r2SCAN on HSE06 geometries predicts that a defect pair of a Ta substitutional on Hf and a N substitutional on O in polar orthorhombic HfO2 (Pca21) (charge +1, spin 1/2, on the O site with 3 Hf at a mean 2.10 Å, about C1 symmetry, nucleus: O with 1 Ta at 2.14 Å and 3 Hf at 2.16 to 2.28 Å, 2.63 Å from the atom with the most spin) (remark: the electron may be partly the host's own) has an electric quadrupole interaction constant eQV_zz/h of O-17 of -2.58 MHz and a net unpaired spin inside the atomic Voronoi polyhedron of 0.045 electrons.
r2SCAN predicts that interstitial Hf at the perfect screw dislocation in Si (Fd-3m) (Burgers vector 1/2⟨110⟩, line along ⟨110⟩, core structure: glide set, reconstructed with a double period, one defect per 15.4 Å of line) has a nearest-neighbor distance of Hf at the dislocation core, charge state 0 of 2.60 Å, a Löwdin charge on Hf at the dislocation core in charge state 0 of 0.42 e, a distance r from the core center, most stable site, charge state 0 of 1.8 Å and an excess Voronoi volume, in the undecorated dislocation core, of the lowest-energy site for defect charge 0 of 2.9 %.